formula & system & theory & remark & net areal density of Si atoms added per cycle at 200 °C [atoms/nm²] & net areal density of Ta atoms added per cycle at 200 °C [atoms/nm²] & net areal density of Si atoms added per cycle at 300 °C [atoms/nm²] & net areal density of Ta atoms added per cycle at 300 °C [atoms/nm²] \\
\hline
TaSi$_2$ thermal ALD (substrate: Si-terminated TaSi$_2$(10-12), first pulse: Ta(N(CH$_3$)$_2$)5, second pulse: SiH$_4$) & doses: 10 Pa for 2 s then 100 Pa for 10 s, with 5 s purges & a mean-field microkinetic model on optB88-vdW//rev-vdW-DF2 (worse than guessing on published processes) & this model missed its lab check; the model has no sink for the precursor's carbon, so any that stays limits growth; saturation is unsure, as dense layers rebuild the surface; no growth of TaSi2, with solid SiC favoured; that may be false, as this functional puts deposition too far uphill & 0.00 & 0.00 & 0.00 & 0.00 \\